r²SCAN-D4//ωB97X-D3(BJ) predicts that the gas-phase dissociative electron attachment e⁻ + NbMe3 → NbMe2⁻ + CH3 (remark: not checked against measurements; a ground state's spin is unsure) has a 0 K thermochemical threshold energy of 1.92 eV.